compound	case	functional	remark	Bader charge of Mo (ground state) [e]	Bader charge of Mo (with the core hole, counting its charge) [e]	range of the initial-state Mo 3d5/2 shifts over the like atoms (highest less lowest) [eV]
Mo(110), with half a layer of O in threefold hollows (2×1)	surface Mo atom (bonded to O and 10 Mo, and to F of the adsorbate; 1.2 Å below the adsorbate-free surface's top heavy atom; one of 2 alike) beside reacted SiF4 (split into F3Si (on O) and F (on Mo)), coverage 0.89 per nm²	r²SCAN on r²SCAN+rVV10 geometries	other products may be lower	0.43	0.02	0.07